| compound | symmetry | case | functional | remark | result |
|---|---|---|---|---|---|
| diamond cubic Si | Fd-3m | B on Si's site next to a vacancy of Si, charge 0, Cs symmetry, local vibrational mode: the highest of 2 | PBEsol at r2SCAN's lattice | - | harmonic mode frequency ω (64-site supercell, Brillouin zone sampled at one point) 689 cm^-1 |
| alpha-quartz SiO2 | P3221 | C on Si's site next to C on Si's site, charge +1, C1 symmetry, local vibrational mode: the highest of 5, mainly a stretch of O-C | RPBE at r2SCAN's lattice | its lab check passed, but had no case like this | harmonic frequency ω 1726 cm^-1 |